DFT results

We ran hybrid DFT (HSE06) on the gallium aluminum nitride Ga2AlN3 (Cmc21) (window: 150 450) and found that its strongest Raman line between 150 and 450 cm⁻¹ in HSE06 is 409 cm⁻¹, its scattering efficiency of the strongest Raman line between 150 and 450 cm⁻¹ in HSE06 is 5.6 10⁻⁹ per cm and steradian, its scattering efficiency of all the Raman lines between 150 and 450 cm⁻¹, longitudinal ones aside, in HSE06 is 13.2 10⁻⁹ per cm and steradian, its share of the strongest Raman line between 150 and 450 cm⁻¹ in the spectrum's area, in HSE06 is 4 % and its highest vibration at Γ, without the longitudinal shift, in HSE06 is 724 cm⁻¹.

We ran hybrid DFT (HSE06) on the gallium aluminum antimonide GaAlSb2 (P-4m2) (window: 150 450) (remark: with a line 66% as strong at 314 cm⁻¹) and found that its strongest Raman line between 150 and 450 cm⁻¹ in HSE06 is 210 cm⁻¹.

We ran hybrid DFT (HSE06) on Cd1 Cu2 Se4 Si1 (I-42m) (remark: with a line 77% as strong at 190 cm⁻¹) and found that its strongest Raman line between 150 and 450 cm⁻¹ in HSE06 is 219 cm⁻¹.

When S4 Si1 Tl4 (P21/c) (window: 150 450) is calculated with hybrid DFT (HSE06), the strongest Raman line between 150 and 450 cm⁻¹ in HSE06 is 173 cm⁻¹, the scattering efficiency of the strongest Raman line between 150 and 450 cm⁻¹ in HSE06 is 549.8 10⁻⁹ per cm and steradian, the scattering efficiency of all the Raman lines between 150 and 450 cm⁻¹, longitudinal ones aside, in HSE06 is 1420.8 10⁻⁹ per cm and steradian, the share of the strongest Raman line between 150 and 450 cm⁻¹ in the spectrum's area, in HSE06 is 12 % and the highest vibration at Γ, without the longitudinal shift, in HSE06 is 521 cm⁻¹.